With r2SCAN+rVV10, we obtain for Y6ScSe8 (Fm-3m, no. 225) an Y 4d orbital occupancy per atom of 2.1, a Sc 3d orbital occupancy per atom of 1.7, a DOS-weighted average of E − EF over occupied Sc 3d states of -3.41 eV, a Se 4p orbital occupancy per atom of 4.6 and a DOS-weighted average of E − EF over occupied Se 4p states of -4.85 eV.

With DFT (r2SCAN), we obtain for Ti4Rh2In5 (P2/m, no. 10) a Ti 3d orbital occupancy per atom of 2.8, a DOS-weighted average of E − EF over occupied Ti 3d states of -1.88 eV, a Rh 4d orbital occupancy per atom of 8.3, a DOS-weighted average of E − EF over occupied Rh 4d states of -3.36 eV, an In 5s orbital occupancy per atom of 1.1 and a DOS-weighted average of E − EF over occupied In 5s states of -5.99 eV.

With r2SCAN+rVV10, we obtain for C10H24AlNO (P-1, no. 2) a C 2p orbital occupancy per atom of 3.2, a normalized first moment of the occupied C 2p projected density of states about the VBM of -4.70 eV, an O 2p orbital occupancy per atom of 4.7 and a normalized first moment of the occupied O 2p projected density of states about the VBM of -5.23 eV.

With DFT (r2SCAN), we obtain for Hf3Ru4Ge (Pmmm, no. 47) a Hf 5d orbital occupancy per atom of 2.8, a DOS-weighted average of E − EF over occupied Hf 5d states of -3.34 eV, a Ru 4d orbital occupancy per atom of 7.4, a DOS-weighted average of E − EF over occupied Ru 4d states of -2.99 eV, a Ge 4s orbital occupancy per atom of 1.3 and a DOS-weighted average of E − EF over occupied Ge 4s states of -10.06 eV.

Calculations on K2DyHoSe4 (P2/m, no. 10) with r2SCAN+rVV10 yield a K 3p orbital occupancy per atom of 6.0, a normalized first moment of the occupied K 3p projected density of states about the VBM of -13.19 eV, a Dy 5d orbital occupancy per atom of 1.8, a Ho 5d orbital occupancy per atom of 1.8, a Se 4p orbital occupancy per atom of 4.9 and a normalized first moment of the occupied Se 4p projected density of states about the VBM of -1.62 eV.

Calculations on LaAu9Bi2 (R-3m, no. 166) with DFT (r2SCAN) yield a La 5d orbital occupancy per atom of 2.0, a DOS-weighted average of E − EF over occupied La 5d states of -3.24 eV, a La 4f orbital occupancy per atom of 0.2, a DOS-weighted average of E − EF over occupied La 4f states of -2.65 eV, an Au 5d orbital occupancy per atom of 9.7 and a DOS-weighted average of E − EF over occupied Au 5d states of -4.47 eV.

With r2SCAN+U+rVV10, we obtain for Cs2CuBr2Cl2 (Cmce, no. 64) a Cl 3p orbital occupancy per atom of 5.6 and a normalized first moment of the occupied Cl 3p projected density of states about the VBM of -1.79 eV.

With DFT (r2SCAN), we obtain for Cd3ZnS4 (P-43m, no. 215) a Cd 4d orbital occupancy per atom of 10, a normalized first moment of the occupied Cd 4d projected density of states about the VBM of -7.58 eV, a Zn 3d orbital occupancy per atom of 10, a normalized first moment of the occupied Zn 3d projected density of states about the VBM of -5.92 eV, a S 3p orbital occupancy per atom of 5.2 and a normalized first moment of the occupied S 3p projected density of states about the VBM of -2.09 eV.